Computed values

Q: What does ωB97M-V/SMD//B3LYP-D4 with no outer waters give for [Cu(C₃H₄N₂)₂(H₂O)₄]²⁺ dissolved in water (octahedral, doublet, ligand bound by 2 ring N, protonated at ring N ×2; ligand, in any protonation state: imidazole)?
A: The Cu IAO atomic charge is 1.39 e, the mean intrinsic atomic orbital charge per imidazole ligand is 0.17 e, the average IAO charge per water ligand is 0.07 e, the charge of the most positive hydrogen atom in the intrinsic atomic orbital basis is 0.436 e and the spin population on Cu is 0.75.

Task: estimate the DD-PBE0 on HSE06 geometries result for the Al_Hf–Fᵢ complex in baddeleyite-type HfO₂ (-1 charge state, S = 1/2, symmetry close to C1) (remark: this charge is never the stable one).
Answer: net unpaired spin on all aluminum atoms combined 0.00 electrons, net unpaired spin on all fluorine atoms combined 0.00 electrons, net unpaired spin on all hafnium atoms combined -0.03 electrons and net unpaired spin on all oxygen atoms combined 1.03 electrons

Task: estimate the r2SCAN (VASP) result for Tl substituting for Ge at an extrinsic stacking fault (ESF) on (111) in cubic Ge in Fd-3m (defect charge -1, its bulk site taken as zero) (remark: not checked against measurements).
Answer: site energy at 1.2 Å from the fault center (cubic stacking) 0.014 eV, site energy ΔE in a hexagonal (ABA) stacking environment, 2.0 Å from the central plane of the planar defect -0.030 eV, site energy ΔE in a hexagonal (ABA) stacking environment, 4.5 Å from the central plane of the planar defect -0.034 eV, site energy at 5.3 Å from the fault center (cubic stacking) 0.002 eV and site energy at 8.6 Å from the fault center (cubic stacking) 0.004 eV

Task: estimate the r2SCAN+rVV10 result for hexagonal C in P6₃/mmc (layered graphitic form, fully relaxed shear deformation on the (0001)[1-100] slip system) (remark: past the peak, where the crystal may have given way).
Answer: strain energy at 7% shear strain 0.5 meV atom⁻¹

Task: estimate the HSE06-D3(BJ)//r2SCAN+rVV10 result for the etch step (*N)3Si(NH2) + HF(g) → (*N)2SiF(NH2) + *NH (HF breaking the Si-N back bond) on non-crystalline Si₃N₄ with surface concentrations [NH₂] = 4.3 nm⁻² and [NH] = 4.3 nm⁻² (scission of the 1.79 Å bond at the Si with starting Si-N bonds of 1.73, 1.73, 1.79 and 1.79 Å, in-plane cell area 1.16 nm²) (remark: one patch of a glass that a learned potential made; one site of one small amorphous model; the surface is metastable, as it has a lower form).
Answer: calculated thin-slab bandgap (before the etch step, surface states included) 4.34 eV, vacuum-referenced highest occupied eigenvalue of the slab prior to the step -5.17 eV and vacuum-aligned LUMO level of the starting slab -0.83 eV

Q: What does HISS give for a C dangling bond with three Si neighbors and an added H atom near the polar 4H-SiC/SiO₂ interface in model 3 (4H-SiC(000-1) C-face/SiO₂, interface no. 2, 0.9 Å on the semiconductor side) (remark: one site in one model; a lower structure may be missing; the same calculation in HSE06 missed its lab check)?
A: The Eb(H) at constant q = 0 (vs. free H atom, Eb > 0 means bound) is 4.47 eV, the binding energy relative to an isolated H atom (positive if bound) with the Fermi level at the 4H-SiC valence band maximum is 4.47 eV, the BE w.r.t. free H atom (positive = bound, midgap EF in 4H-SiC) is 4.47 eV and the binding energy with respect to free atomic hydrogen for a Fermi level at the 4H-SiC conduction-band edge (positive means favourable) is 2.95 eV.

Task: estimate the r2SCAN meta-GGA result for a Ga atom (neighbours O at 1.83, 1.88, 1.89 and 2.28 Å; nearest metal Zn at 2.83 Å; 1.8 Å from the defect) at an O vacancy (charge +1; the missing O was bonded to 1 In and 2 Ga; nearest metals Ga at 1.8 Å, In at 1.9 Å, Ga at 2.9 Å, In at 3.0 Å and Zn at 3.3 Å) in amorphous InGaZnO_x (In/Ga/Zn molar ratio 4/2/3) (remark: not checked against measurements; a learned potential made the glass; this method's Ga and In couplings were 30 to 70% too small in two measured radicals; the isotropic part lacks core polarization; this form is never the stable one in HSE06).
Answer: isotropic average Tr(A)/3 of the ⁶⁹Ga hyperfine tensor 627 MHz, ⁶⁹Ga principal hyperfine coupling (smallest in magnitude) 581 MHz, ⁶⁹Ga hyperfine coupling Ayy (intermediate-magnitude principal value) 584 MHz and principal ⁶⁹Ga hyperfine coupling constant of largest magnitude 715 MHz

Q: What does transition-state theory on r2SCAN+rVV10 give for the reaction O-[C3H9Si]* + MoCl5 → O-MoCl4* + [C3H9Si]Cl at a full inhibitor layer of (dimethylamino)trimethylsilane (bound by SiMe3(NMe2) + H* → SiC3H9* + C2H7N; 2.5 per nm²) on Ru(0001) surface covered by disordered RuO₂ with 3.8 OH/nm² (Ru native-oxide model) (supercell area 1.57 nm², p_gas = 10 Pa) (remark: not checked against measurements; from a constrained structure, not a true saddle; one patch of a glass that a learned potential made; other bonds change too; with estimated vibrations)?
A: The Arrhenius activation energy Ea with the adsorbed state as initial state, T = 400 °C is 2.03 eV, the log10 of the first-order pre-exponential factor for reaction of the adsorbed species in s⁻¹ at 400 °C is 11.0, the log10(k/s⁻¹) from the adsorbed state at 400 °C is -4.2, the log10 of the back-reaction rate constant in s⁻¹ at 400 °C is -11.4 and the decadic logarithm of the reaction probability per incident molecule at 400 °C is -16.8.

Q: What does rev-vdW-DF2 give for the Cl adatom on Si-terminated C54-TiSi₂(111) with 17.6 preadsorbed Si atoms per nm² (periodic surface cell of 1.36 square nanometres) (remark: this method missed its lab check on clean surfaces; the surface itself rearranges; the layer rearranges into a lower form than its reference; the layer has a lower arrangement that the search missed; the search may have missed a lower arrangement of the layer)?
A: The adsorption energy (negative values indicate binding) is -3.91 eV and the change in adsorption energy relative to the clean surface (positive = weaker binding) is -0.62 eV.

Task: estimate the rev-vdW-DF2//r2SCAN+rVV10 result for the reaction Al(acac)2* + F* → Al vacancy + AlF(acac)2(g) at a top Al atom (originally bonded to 5 F) on α-AlF3(01-12) at its fivefold site (1.92 nm² cell) (remark: not checked against measurements; a state may be metastable).
Answer: ΔE_des of the etch product 4.44 eV

Task: estimate the harmonic transition-state theory on r2SCAN+rVV10//rev-vdW-DF2 result for the reaction SiBrN(CH3)2* → SiN(CH3)2* + Br* on Si-terminated tetragonal MoSi2(112) (remark: the same calculation in rev-vdW-DF2 missed its lab check on barriers).
Answer: log10 of the forward rate constant in s⁻¹ at 200 °C 8.6, log10 of the forward rate constant in s⁻¹ at 300 °C 9.3, log10 of the forward rate constant in s⁻¹ at 400 °C 9.7 and log10 of the reverse rate constant in s⁻¹ at 300 °C, per site at unit coverages 8.7

Task: estimate the ωB97M-V/SMD//B3LYP-D4 result for the aqueous oxidation of the Si-As bond of SiH2(OH)-AsH2 (a cluster model of arsenic-doped silicon) by H2O2 (stepwise oxidative pathway, 1 M etchant, 3 added explicit waters) (remark: this method missed its lab check).
Answer: Gibbs energy change ΔG for forming the prereaction complex from the separated reactants at 25 °C 24.9 kJ mol⁻¹, Gibbs energy of the addition intermediate at 25 °C measured from the isolated reactants 72.1 kJ mol⁻¹, Gibbs energy of the second transition state relative to the separated reactants (As-O forms, Si-As breaks, O-O breaks and 2 H transfers, 25 °C) 104.1 kJ/mol and G_rel of the product complex (25 °C, reference: infinitely separated reactants) -371.1 kJ mol⁻¹

Q: What does HSE06-D3(BJ)//r2SCAN+rVV10 give for the reaction SiH2(g) → SiH2* (addition to dangling bonds; the Si atom bridges the two sites) at neighbouring atoms of two dimers in one row (bare Si and bare Si) on clean Si(001)-2×1 (2.36 nm² cell) (remark: r2SCAN+rVV10 missed its lab check on barriers; a lower path may exist; a state with two lone dangling bonds may have a lower, spin-polarized form; a structure isn't fully relaxed)?
A: The ΔETS with reactants at infinite separation as reference is -2.50 eV.

Task: estimate the optB88-vdW//rev-vdW-DF2 result for CCCHCO* → CHCC* + CO* on Si-terminated CoSi₂(111) (remark: not checked against measurements).
Answer: reaction energy relative to isolated adsorbed species, without coadsorbate interactions -0.15 eV

Q: What does PBEsol on r2SCAN geometries give for Ir on Ta's site in amorphous Ta2N (mean over sites) (remark: not checked against measurements; a learned potential made the glass; other atoms move most in some hops; some hops don't start from their lowest state; sites were chosen for an easy hop of the host's atom)?
A: The migration barrier into a neighboring Ta vacancy is 0.50 eV.

Q: What does r2SCAN meta-GGA give for the point defect Cu_Si in 4H-SiC in P6₃mc (at the h site of Si, total magnetic moment 3 μ_B for q = 0 and 2 μ_B for q = -1) (remark: such values missed their lab check)?
A: The emission linewidth at 0 K for electron capture by the 0 charge state is 0.32 eV and the full width at half maximum of the emission band at 0 K for hole capture at charge -1 is 0.32 eV.